Task: estimate the PBE result for HfZrO4 (P-4m2).
Answer: computed widest gap near the Fermi level 4.322 eV and computed gap between filled and empty levels 4.322 eV

Q: What does LDA give for Cs2ReCl6 (Fm-3m)?
A: The computed widest gap near the Fermi level is 0.609 eV and the computed gap between filled and empty levels is 0.609 eV.

Q: What does PBE give for a (10-10) slab of K2Sb2HfS6 (P-3, trigonal) (t_film = 11.7 Å)?
A: The ionization energy is 3.92 eV.

Task: estimate the r²SCAN result for the (010) surface of HfSiO4 (Cmmm) (6.6 Å film).
Answer: computed smallest direct gap 2.701 eV

Q: What does PBEsol give for corundum-type titanium(III) oxide (R-3c, rhombohedral)?
A: The density is 4.679 g/cm³, the mean distance to the nearest neighbour is 2.000 Å, the lattice constant a is 5.044 Å, the lattice constant c is 13.89 Å and the mean distance from Ti to its 6 nearest neighbours is 2.029 Å.
In the lab, it shows a density of 4.6 g/cm³ (hexagonal, theoretical density) and a = 5.149, c = 13.642 Å (corundum, 298 K).

Q: What does PBE+D3(BJ) give for CdZnCl4 (P2/m, monoclinic)?
A: The mean electron mass is 0.37 m_e.

Q: What does PBE give for TiMoN2 (P-3m1, trigonal) (remark: doubtful)?
A: The density of states within about 0.2 eV of the Fermi level is 0.265 states/eV per atom.

Q: What does rev-vdW-DF2 give for a neutral Ba vacancy in BaRuNiAs2 (I-4m2) (25-atom cell, from the pure elements)?
A: The defect formation energy is 2.35 eV.

Task: estimate the PBEsol result for an arsenic-for-germanium substitution in GeSi7 (R3, rhombohedral) (substitution level 1/4).
Answer: density of states within about 0.4 eV of the Fermi level 0.196 states/eV per atom

Q: What does PBE give for HfPtSi (Pnma, orthorhombic) (remark: doubtful: it includes the strain energy of another functional's geometry)?
A: The energy of formation is -1.09 eV/atom.

Task: estimate the PET-OMAD-S (machine-learned potential) result for HgZn3S2Se2 (Cm, monoclinic).
Answer: shear modulus (Hill average) 25.05 GPa, Young's modulus (Hill average) 66.53 GPa and Poisson's ratio (Hill average) 0.328

Task: estimate the PBE result for a (11-20) slab of InGa4P3As2 (R3m, rhombohedral) (t_film = 4.0 Å).
Answer: ionization energy 5.44 eV

Task: estimate the r2SCAN+rVV10 result for Sn5Si3 (P-43m, cubic) (remark: doubtful: the gap is so narrow that the bands may be crossed or inverted).
Answer: computed band gap 0.11 eV

Task: estimate the LDA result for a tin-for-molybdenum substitution (site 2 of 2) in delta3-molybdenum mononitride (substitution level 1/16).
Answer: density of states within about 0.4 eV of the Fermi level 0.447 states/eV per atom

Task: estimate the r²SCAN result for a (0001) slab of ilmenite nickel titanate (R-3, rhombohedral) (t_film = 4.5 Å) (remark: not the ground state).
Answer: net moment 0.40 μB/atom

Task: estimate the r²SCAN result for F substituting for N (site 2 of 3) in HfZrTiN3 (C2) (1 in 15).
Answer: density of states within about 0.4 eV of the Fermi level 0.392 states/eV per atom

Task: estimate the PBE result for BeZnCdTe3 (Cc) (remark: doubtful: it includes the strain energy of another functional's geometry).
Answer: energy of mixing from BeZn2Te3 and BeCd2Te3 in the Imm2 structure 4.055 meV/atom

Task: estimate the PBE result for a 2D sheet of PtPdSe2TeS (remark: doubtful).
Answer: hole mass (harmonic mean over directions) 1.401 m_e

Q: What does PBE give for the (11-20) surface of Ti2NP (R-3m) (4.8 Å film)?
A: The work function is 4.21 eV.

Q: What does optB88-vdW give for the (11-20) surface of CoAg (P-6m2) (7.9 Å film)?
A: The density of states within about 0.2 eV of the Fermi level is 0.985 states/eV per atom, the spin polarisation near the Fermi level is -64.34 % and the largest spin moment on one atom is 1.700 μB.

Q: What does LDA give for a 2D sheet of CuSbPCl (P3m1, trigonal) (1-layer slab) (remark: doubtful)?
A: The electron affinity is 5.52 eV.

Task: estimate the PBEsol result for a (100) surface slab of RuCoGeSi (~14 Å thick, indexed on the ordered crystal's axes, outermost Ge replaced by Sn).
Answer: net moment 0.07 μB/atom

Q: What does PBE give for a neutral Nb vacancy in NbReSi4 (C2/m) (36-atom cell, from the pure elements)?
A: The defect formation energy is 3.64 eV.

Q: What does PET-OMAD-S (machine-learned potential) give for a (100) slab of Hf5ZrN6 (C2/m, monoclinic) (t_film = 9.7 Å)?
A: The surface energy is 2.82 J/m2.

Task: estimate the revTPSS result for the neutral selenium vacancy in Mg3HgS3Se (Pm, monoclinic) (relative to the pure elements, supercell of 32 atoms) (remark: doubtful: it includes the strain energy of another functional's geometry).
Answer: defect formation energy 1.28 eV

Q: What does PET-MAD-S 1.6+D3(BJ) (machine-learned potential) give for MgSn2Br6 (P-31m, trigonal)?
A: The bulk modulus is 33 GPa.

Q: What does PBE+D3(BJ) give for the neutral selenium vacancy (site 1 of 5) in Ti2Pt3Se10 (P-3m1, trigonal) (45-site supercell)?
A: The density of states within about 0.4 eV of the Fermi level is 0.368 states/eV per atom.

Q: What does r²SCAN give for a (110) slab of CsCl-type TiFe (t_film = 16.5 Å)?
A: The computed band gap is 0.00 eV.
Experiment gives bulk TiFe (CsCl type, Pm-3m) a band gap of 0 eV (a metal, no gap).

Q: What does PBE+U give for TiSnSi2O8 (Pm, monoclinic)?
A: The hole mass (harmonic mean over directions) is 1.610 m_e and the energy of mixing from SnSiO4 and TiSiO4 in the Pmn21 structure is 4.473 meV/atom.

Task: estimate the HSE06 result for GeSi3O8 (P2/m, monoclinic).
Answer: computed widest gap near the Fermi level 5.538 eV and computed gap between filled and empty levels 5.538 eV

Task: estimate the PBEsol result for a (100) slab of thorium diantimonide (ThSb2) (P4/nmm, tetragonal) (t_film = 4.4 Å).
Answer: work function 4.88 eV

Task: estimate the r²SCAN result for a hafnium-for-yttrium substitution in YSc4N5 (I4/mmm, tetragonal) (substitution level 1/5).
Answer: density of states within about 0.4 eV of the Fermi level 0.072 states/eV per atom